With r2SCAN+U, we obtain for ScV3O9 [C2/m] a crystallographic density D_x of 3.69 g/cm^3 and a formation energy ΔE_cp relative to the most competing phases of 29 meV/atom. Calculations on NbCoP [Pnma] with r²SCAN yield a crystallographic density D_x of 7.99 g/cm^3, a formation energy ΔE_cp relative to the most competing phases of -61 meV/atom, a cohesive energy per atom of 5.73 eV atom⁻¹ and a DOS(E_F) of 0.44 per eV per atom. Calculations on CuZn7Co15ThS32 [R3m] with r²SCAN yield a crystallographic density D_x of 4.89 g/cm^3, a formation energy ΔE_cp relative to the most competing phases of 46 meV/atom and a cohesive energy per atom of 4.00 eV atom⁻¹. With r²SCAN, we obtain for CaYAlTiO6 [P-1] a crystallographic density D_x of 4.68 g/cm^3, a formation energy ΔE_cp relative to the most competing phases of 8 meV/atom and a cohesive energy per atom of 6.69 eV atom⁻¹. With r²SCAN, we obtain for Mg3ZnO4 [I-43m] a crystallographic density D_x of 4.47 g/cm^3, a formation energy ΔE_cp relative to the most competing phases of 24 meV/atom and a cohesive energy per atom of 4.86 eV atom⁻¹. Calculations on NaSr3SbO6 [C2/c] with r²SCAN yield a crystallographic density D_x of 5.02 g/cm^3, a formation energy ΔE_cp relative to the most competing phases of 117 meV/atom and a cohesive energy per atom of 4.84 eV atom⁻¹. Calculations on Sr4Cd2As2Se3 [P63/mmc] with r2SCAN+rVV10 yield a crystallographic density D_x of 5.14 g/cm^3, a formation energy ΔE_cp relative to the most competing phases of 21 meV/atom and a cohesive energy per atom of 3.88 eV atom⁻¹. Calculations on LiIr2O4 spinel with r²SCAN yield a crystallographic density D_x of 9.38 g/cm^3, a formation energy ΔE_cp relative to the most competing phases of 142 meV/atom, a cohesive energy per atom of 4.92 eV atom⁻¹ and a DOS(E_F) of 0.56 per eV per atom. With HSE06, we obtain for LiY7Ni7TiF40 [P1] a crystallographic density D_x of 3.89 g/cm^3 and a formation energy ΔE_cp relative to the most competing phases of 54 meV/atom. With r2SCAN+rVV10, we obtain for NaSn6Ge24MoTe32 [P1] a crystallographic density D_x of 6.14 g/cm^3, a formation energy ΔE_cp relative to the most competing phases of 50 meV/atom and a cohesive energy per atom of 3.31 eV atom⁻¹. Calculations on CuHg2Be2GaTe6 [P2221] with r2SCAN+rVV10 yield a crystallographic density D_x of 6.65 g/cm^3, a formation energy ΔE_cp relative to the most competing phases of 17 meV/atom and a cohesive energy per atom of 2.92 eV atom⁻¹. Calculations on BaLaGaHfO6 [R3] with r²SCAN yield a crystallographic density D_x of 7.85 g/cm^3, a formation energy ΔE_cp relative to the most competing phases of 66 meV/atom and a cohesive energy per atom of 6.47 eV atom⁻¹. Calculations on Ca3ScAlSiS8 [P21/m] with r²SCAN yield a crystallographic density D_x of 2.36 g/cm^3, a formation energy ΔE_cp relative to the most competing phases of -1 meV/atom and a cohesive energy per atom of 4.88 eV atom⁻¹. With r²SCAN, we obtain for Li3In5O9 [Cm] a crystallographic density D_x of 6.16 g/cm^3, a formation energy ΔE_cp relative to the most competing phases of 63 meV/atom and a cohesive energy per atom of 4.35 eV atom⁻¹. With r2SCAN+rVV10, we obtain for YSc7C6 [R3] a crystallographic density D_x of 4.10 g/cm^3, a formation energy ΔE_cp relative to the most competing phases of 28 meV/atom and a cohesive energy per atom of 6.34 eV atom⁻¹. With r2SCAN+rVV10, we obtain for LiTaTe2 [P63/mmc] a crystallographic density D_x of 8.22 g/cm^3, a formation energy ΔE_cp relative to the most competing phases of 60 meV/atom and a cohesive energy per atom of 4.38 eV atom⁻¹. With r²SCAN, we obtain for Ir10Au22Be15 [I4/mmm] a crystallographic density D_x of 16.54 g/cm^3, a formation energy ΔE_cp relative to the most competing phases of 1 meV/atom, a cohesive energy per atom of 4.66 eV atom⁻¹ and a DOS(E_F) of 0.21 per eV per atom. With r2SCAN+rVV10, we obtain for AgBi2Te4 [R-3m] a crystallographic density D_x of 7.89 g/cm^3, a formation energy ΔE_cp relative to the most competing phases of 39 meV/atom, a cohesive energy per atom of 2.78 eV atom⁻¹ and a DOS(E_F) of 0.71 per eV per atom. Calculations on HgZnSe2 [I-42d] with r2SCAN+rVV10 yield a crystallographic density D_x of 6.92 g/cm^3, a formation energy ΔE_cp relative to the most competing phases of 17 meV/atom and a cohesive energy per atom of 2.48 eV atom⁻¹. With r2SCAN+rVV10, we obtain for MgHf [P-6m2] a crystallographic density D_x of 7.54 g/cm^3, a formation energy ΔE_cp relative to the most competing phases of 38 meV/atom, a cohesive energy per atom of 4.21 eV atom⁻¹ and a DOS(E_F) of 0.51 per eV per atom. Calculations on BiAlGeO6 [P312] with r2SCAN+rVV10 yield a crystallographic density D_x of 7.26 g/cm^3, a formation energy ΔE_cp relative to the most competing phases of 45 meV/atom and a cohesive energy per atom of 4.98 eV atom⁻¹. With r²SCAN, we obtain for cubic BaFeO3 [Pm-3m] a crystallographic density D_x of 6.55 g/cm^3, a formation energy ΔE_cp relative to the most competing phases of 67 meV/atom, a cohesive energy per atom of 5.24 eV atom⁻¹ and a DOS(E_F) of 0.11 per eV per atom. Experiment gives BaFeO3 (perovskite type) a density of 6.303 g/cm³ (X-ray cell volume). With r²SCAN, we obtain for Ti3PtAu2BN2 [P-3m1] a crystallographic density D_x of 11.67 g/cm^3, a formation energy ΔE_cp relative to the most competing phases of 66 meV/atom, a cohesive energy per atom of 5.84 eV atom⁻¹ and a DOS(E_F) of 0.38 per eV per atom. With r2SCAN+rVV10, we obtain for Ca3SnTe4 [I4/mmm] a crystallographic density D_x of 4.85 g/cm^3, a formation energy ΔE_cp relative to the most competing phases of 13 meV/atom and a cohesive energy per atom of 4.02 eV atom⁻¹. With r²SCAN, we obtain for Pt3Al7 [Im-3m] a crystallographic density D_x of 7.73 g/cm^3, a formation energy ΔE_cp relative to the most competing phases of 62 meV/atom, a cohesive energy per atom of 5.03 eV atom⁻¹ and a DOS(E_F) of 0.27 per eV per atom. Calculations on HfCo2Si2 [P4/nmm] with r²SCAN yield a crystallographic density D_x of 8.95 g/cm^3, a formation energy ΔE_cp relative to the most competing phases of 46 meV/atom, a cohesive energy per atom of 5.67 eV atom⁻¹ and a DOS(E_F) of 0.44 per eV per atom. With r²SCAN, we obtain for scheelite-type BaWO4 [I41/a] a crystallographic density D_x of 6.33 g/cm^3, a formation energy ΔE_cp relative to the most competing phases of -88 meV/atom and a cohesive energy per atom of 6.42 eV atom⁻¹. Experimentally, it has a density of 6.4 g/cm³ (tetragonal). With r²SCAN, we obtain for KYAu4 [P6/mmm] a crystallographic density D_x of 9.86 g/cm^3, a formation energy ΔE_cp relative to the most competing phases of 53 meV/atom, a cohesive energy per atom of 3.69 eV atom⁻¹ and a DOS(E_F) of 0.26 per eV per atom. With r2SCAN+rVV10, we obtain for MgIn2SeS3 [P41] a crystallographic density D_x of 4.46 g/cm^3, a formation energy ΔE_cp relative to the most competing phases of 14 meV/atom and a cohesive energy per atom of 3.73 eV atom⁻¹. Calculations on BiB3O6 (bismuth triborate) [Pca21] with r²SCAN yield a crystallographic density D_x of 6.35 g/cm^3, a formation energy ΔE_cp relative to the most competing phases of -18 meV/atom and a cohesive energy per atom of 6.10 eV atom⁻¹. As measured, BiB3O6 (α, C2) has a density of 5.033 g/cm³ (single crystal). Calculations on K2PbO2 (potassium plumbite) [P-1] with r²SCAN yield a crystallographic density D_x of 4.68 g/cm^3, a formation energy ΔE_cp relative to the most competing phases of -9 meV/atom and a cohesive energy per atom of 3.44 eV atom⁻¹. Calculations on Ca4HfO6 [R-3c] with r²SCAN yield a crystallographic density D_x of 4.82 g/cm^3, a formation energy ΔE_cp relative to the most competing phases of 130 meV/atom and a cohesive energy per atom of 6.17 eV atom⁻¹.